Compound & Symmetry & System & Functional & Remark & Surface energy [J/m2] \\
\hline
CsGaS$_{2}$-mC16 & C2/c & (001) surface plane, 8.3 Å film & PBE+D3 & doubtful: it includes the strain energy of another functional's geometry & 0.49 \\
rutile HfO$_{2}$ & P4$_{2}$/mnm & (100) surface plane, 9.6 Å film & DFT (LDA) & doubtful: it includes the strain energy of another functional's geometry & 1.63 \\